compound	method	valence offset (film less substrate) [eV]	conduction offset (film less substrate) [eV]
Cmce Bi2TeO6(010) on F-43m AlP(100)	r²SCAN+rVV10 with HSE06 band edges	-2.12	-1.42
WSe<sub>2</sub>(0001) with a GeSb<sub>2</sub>Te<sub>4</sub>(0001) overlayer	r²SCAN+rVV10 with HSE06 band edges	0.382	-0.806
Pmc21 AlGaN2(100) [wurtzite (11-20)] on F-43m AlP(110)	r²SCAN+rVV10 with HSE06 band edges	-1.45	0.671
Al<sub>2</sub>TiO<sub>5</sub>(010) with a MgTi<sub>2</sub>O<sub>5</sub>(001) overlayer	r²SCAN+rVV10 with HSE06 band edges	0.238	-0.0335
GaP(100) with a Cu<sub>2</sub>HgGeS<sub>4</sub>(001) overlayer	r²SCAN+rVV10 with HSE06 band edges	-0.977	-2.11
F-43m GaSb(110) on Fm-3m CdF2(110)	r²SCAN+rVV10 with HSE06 band edges	5.10	0.494
ZnGa<sub>2</sub>O<sub>4</sub>(100) with a PbF<sub>4</sub>(001) overlayer	r²SCAN+rVV10 with HSE06 band edges	-2.42	-3.08
ZnTiO<sub>3</sub>(0001) with a SrO(100) overlayer	r²SCAN+rVV10 with HSE06 band edges	1.78	1.79
MgO(100) with a MgBe<sub>2</sub>N<sub>2</sub>(0001) overlayer, lattice match 2	r²SCAN+rVV10 with HSE06 band edges	2.01	0.744
Fm-3m SrSe(100) on Fm-3m CaTe(100)	r²SCAN+rVV10 with HSE06 band edges	-1.20	-0.280
AlGaN<sub>2</sub>(100) [wurtzite (11-20)] with a cubic LaAlO<sub>3</sub>(100) overlayer	r²SCAN+rVV10 with HSE06 band edges	-1.91	-1.43
tetragonal ZrO<sub>2</sub>(001) with a CaSe(100) overlayer	r²SCAN+rVV10 with HSE06 band edges	3.62	0.771